First-principles data

compound, space group, system, method, remark, result
MnPtNi₂, "P4/mmm, no. 123", -, DFT (LDA), -, density of electronic states g(E) within roughly 0.2 eV on either side of the Fermi level 1.237 states/eV per atom; mean magnitude of the group velocity on the Fermi surface 2.316 10⁵ m/s; spin polarisation of the electronic states near the Fermi level 24.69 %; highest spin magnetic moment among all atomic sites 3.027 μ_B; MCA energy (positive for easy-axis anisotropy) 0.538 meV/atom; magnetocrystalline anisotropy energy density (positive for an easy axis) 7.132 MJ/m³
Rh₂CoPtAl₄, "R3̄m, no. 166", -, DFT-HSE06, -, density of electronic states g(E) within roughly 0.2 eV on either side of the Fermi level 0.144 states/eV per atom; spin polarisation of the electronic states near the Fermi level 25.57 %; highest spin magnetic moment among all atomic sites 1.670 μ_B
SrTaO3, I4/mcm, "+1.5% uniaxial strain along [110], other dimensions held", DFT-r2SCAN, -, density of electronic states g(E) within roughly 0.2 eV on either side of the Fermi level 0.244 states/eV per atom; energy relative to the unstrained structure 2.923 meV/atom; tension-positive uniaxial stress 5.053 GPa
Ag, Im-3m, +3.6% uniaxial strain along [001], SCC-DFTB (tight binding), -, density of electronic states g(E) within roughly 0.2 eV on either side of the Fermi level 0.346 states/eV per atom; mean magnitude of the group velocity on the Fermi surface 11.55 10⁵ m/s; energy relative to the unstrained structure -2.604 meV/atom; tension-positive uniaxial stress -0.393 GPa
WMo₅N₃, "P3m1, no. 156", "+3% biaxial strain in the (0001) plane, other dimensions held", r²SCAN+SOC, -, density of electronic states g(E) within roughly 0.2 eV on either side of the Fermi level 0.581 states/eV per atom; energy relative to the unstrained structure 47.24 meV/atom; avg. in-plane stress (+ = tension) 19.53 GPa
TiVInC, "P6₃mc, no. 186", -, r²SCAN+rVV10, -, density of electronic states g(E) within roughly 0.2 eV on either side of the Fermi level 0.607 states/eV per atom
Ta₂CuCo₃Ni₂, "Cmmm, no. 65", -, AM05, -, density of electronic states g(E) within roughly 0.2 eV on either side of the Fermi level 0.385 states/eV per atom
Mn₃Fe₂Ni, "P3m1, no. 156", -, DFT-HSE06, -, density of electronic states g(E) within roughly 0.2 eV on either side of the Fermi level 0.294 states/eV per atom; spin polarisation of the electronic states near the Fermi level -16.96 %; highest spin magnetic moment among all atomic sites 4.203 μ_B
CaRh₃Sn₂, "P6/mmm, no. 191", -, WC, doubtful, density of electronic states g(E) within roughly 0.2 eV on either side of the Fermi level 0.397 states/eV per atom
BaScB₂O₆, "R3̄, no. 148", "+2% uniaxial strain along [1-100], other dimensions held", r²SCAN-L, doubtful: the cell may not be fully relaxed, density of electronic states g(E) within roughly 0.2 eV on either side of the Fermi level 0.541 states/eV per atom
Fe, Fm-3m, "+1.5% uniaxial strain along [111], other dimensions held", GW (G₀W₀@PBE), "doubtful: the k-mesh, or the interpolation on it, may be too coarse", density of electronic states g(E) within roughly 0.2 eV on either side of the Fermi level 1.597 states/eV per atom
Rh4CuAl5, P4/mmm, "+2.4% biaxial strain in the (001) plane, other dimensions held", WC, doubtful, density of electronic states g(E) within roughly 0.2 eV on either side of the Fermi level 0.321 states/eV per atom
CaWMnP₂, "I4̄m2, no. 119", -, DFT-PBEsol, -, density of electronic states g(E) within roughly 0.2 eV on either side of the Fermi level 0.652 states/eV per atom; spin polarisation of the electronic states near the Fermi level -1.27 %; highest spin magnetic moment among all atomic sites 2.293 μ_B
CoNiAgCu, "Pmm2, no. 25", +1% uniaxial strain along [001], DFT-HSE06, -, density of electronic states g(E) within roughly 0.2 eV on either side of the Fermi level 0.309 states/eV per atom; spin polarisation of the electronic states near the Fermi level -33.78 %; highest spin magnetic moment among all atomic sites 2.185 μ_B
Ir₄Co₅Ni, "P4/mmm, no. 123", -, BEEF-vdW, -, density of electronic states g(E) within roughly 0.2 eV on either side of the Fermi level 1.493 states/eV per atom; spin polarisation of the electronic states near the Fermi level -17.28 %; highest spin magnetic moment among all atomic sites 1.628 μ_B
IrCo₆Pt, "P6̄m2, no. 187", -, BEEF-vdW, -, density of electronic states g(E) within roughly 0.2 eV on either side of the Fermi level 0.924 states/eV per atom; spin polarisation of the electronic states near the Fermi level -32.32 %; highest spin magnetic moment among all atomic sites 1.691 μ_B; MCA energy (positive for easy-axis anisotropy) 0.444 meV/atom; magnetocrystalline anisotropy energy density (positive for an easy axis) 6.195 MJ/m³; atomic orbital magnetic moment (most magnetic element) 0.080 μ_B
CaPt₂As, "I4̄2d, no. 122", -, DFT (LDA), -, density of electronic states g(E) within roughly 0.2 eV on either side of the Fermi level 0.395 states/eV per atom
FePdS₂, "P6̄m2, no. 187", "-3% uniaxial strain along [0001], other dimensions held", DFT-PBEsol, -, density of electronic states g(E) within roughly 0.2 eV on either side of the Fermi level 0.806 states/eV per atom; mean magnitude of the group velocity on the Fermi surface 2.996 10⁵ m/s; highest spin magnetic moment among all atomic sites 0.001 μ_B; energy relative to the unstrained structure 16.66 meV/atom; tension-positive uniaxial stress -13.12 GPa
ZrMoSe₄, "Cm, no. 8", on the lattice of TiMoSe4, r²SCAN+D3(BJ), -, density of electronic states g(E) within roughly 0.2 eV on either side of the Fermi level 0.408 states/eV per atom
Cd₅Se₄Te, "Immm, no. 71", -, DFT-PBEsol, -, density of electronic states g(E) within roughly 0.2 eV on either side of the Fermi level 0.227 states/eV per atom
Hf₂ZrS₄Te₂, "P3̄m1, no. 164", -, vdW-DF3-opt2, -, density of electronic states g(E) within roughly 0.2 eV on either side of the Fermi level 0.259 states/eV per atom
Ru3Co2Ag5, R-3m, -, DFT-PBEsol, -, density of electronic states g(E) within roughly 0.2 eV on either side of the Fermi level 1.394 states/eV per atom; spin polarisation of the electronic states near the Fermi level -6.75 %; highest spin magnetic moment among all atomic sites 1.820 μ_B
YGe₂, "Cmcm, no. 63", -, BEEF-vdW, -, density of electronic states g(E) within roughly 0.2 eV on either side of the Fermi level 0.445 states/eV per atom
NpCuSbO, "P4/nmm, no. 129", +1.8% shear strain between [110] and [001], WC, -, density of electronic states g(E) within roughly 0.2 eV on either side of the Fermi level 1.528 states/eV per atom; spin polarisation of the electronic states near the Fermi level 86.91 %; highest spin magnetic moment among all atomic sites 3.185 μ_B
Tm₃PbC, "Pm3̄m, no. 221", -, DFT-HSE06, -, density of electronic states g(E) within roughly 0.2 eV on either side of the Fermi level 0.392 states/eV per atom; spin polarisation of the electronic states near the Fermi level -7.79 %; highest spin magnetic moment among all atomic sites 1.983 μ_B
La₂Ni₂Au, "Cmmm, no. 65", -2.4% biaxial strain in the (001) plane, DFT-HSE06, -, density of electronic states g(E) within roughly 0.2 eV on either side of the Fermi level 0.563 states/eV per atom
Ca₂Ni₆SnC, "R3̄m, no. 166", -, DFT-r2SCAN, -, density of electronic states g(E) within roughly 0.2 eV on either side of the Fermi level 0.502 states/eV per atom
Ti7Mn2, C2/m, +1.6% biaxial strain in the (001) plane, vdW-DF-C09, -, density of electronic states g(E) within roughly 0.2 eV on either side of the Fermi level 1.054 states/eV per atom
SrPd₂In, "P6₃/mmc, no. 194", -, DFT-PBEsol, -, density of electronic states g(E) within roughly 0.2 eV on either side of the Fermi level 0.475 states/eV per atom
Sr₄Al₂Ge₂BiAs, "Pm, no. 6", -, WC, -, density of electronic states g(E) within roughly 0.2 eV on either side of the Fermi level 0.248 states/eV per atom
Nb₄GaC₂Sb, "P6̄m2, no. 187", at 3 GPa, DFT (LDA), -, density of electronic states g(E) within roughly 0.2 eV on either side of the Fermi level 0.379 states/eV per atom
Pt₅Ag₃, "Amm2, no. 38", -, DFT-HSE06, -, density of electronic states g(E) within roughly 0.2 eV on either side of the Fermi level 0.573 states/eV per atom